Calculated properties

We ran hybrid DFT (HSE06) on BaCeN2 (P63/mmc) and found that its average volume per atom is 18.1 A^3/atom.
When S6SbScSn2 (P-1) is calculated with HSE06+D3, the average volume per atom is 22.4 A^3/atom.